Computed values

At the HSE06 on r2SCAN geometries level, an In atom (bonded to 5 O; 3.78 Å from the defect) at an O vacancy holding one H (charge +1; as H on metal; the missing O was bonded to 2 In and 1 Ga; nearest metals Ga at 1.8 Å, In at 2.3 Å, In at 2.4 Å, Ga at 3.3 Å and Zn at 3.4 Å) in underdense amorphous InGaZnO4 of density 4.75 g/cm³ (remark: such values missed their lab check, which had only other elements; a learned potential made the glass) shows a quadrupole coupling C_Q of ¹¹⁵In of 309 MHz.